Computed values

OsTcO6 (space group P4/mmm) was studied in DFT-PBEsol, where its mean atomic volume equals 13.0 Å^3/atom.
Within DFT-PBE, zinc metagermanate (space group Ibam) (with the lattice vectors of ZnSiO$_{3}$) is found to have a harmonic average of the effective mass of holes over crystal directions of 2.051 m₀.
Within DFT-PBEsol, tantalum niobium phosphide (TaNb$_{2}$P$_{3}$) (space group Fdd2) is found to have a d$_{max}$ from P to its first coordination shell of 2.524 Å.
Within WC, AlBP$_{2}$ (space group P-4m2) is found to have a computed energy gap of 0.61 eV.
Within DFT-PBEsol, hafnium niobium nitride (Hf$_{3}$Nb$_{5}$N$_{8}$) (space group Fmm2) (+3% (001) biaxial strain, out-of-plane dimension fixed) (remark: doubtful: the average over energy may be far from the value at the Fermi level itself, and can even change the other way) is found to have a DOS within ~0.4 eV of E$_{F}$ of 0.349 states/eV per atom.
Within DFT-r2SCAN, alpha-magnesium sulfate (uniaxially strained by -0.75% along [010]) is found to have a d$_{max}$ from Mg to its first coordination shell of 2.134 Å and an average Poisson strain of 0.143 %.
yttrium scandium niobium oxide (Y$_{2}$ScNbO$_{7}$) (space group Cm) ((010)-plane biaxial strain: +2.4%) was studied in PW91, where its computed direct band gap equals 4.225 eV.
Within DFT-r2SCAN, a two-dimensional (2D) nanosheet of ordered W$_{0.5}$Mo$_{0.5}$STe (in-plane strain: +1.2%, biaxial) is found to have an energy difference ΔE with respect to the unstrained lattice of 3.545 meV/atom and an avg. in-plane σ$_{2D}$ (tension > 0) of 1.506 N/m.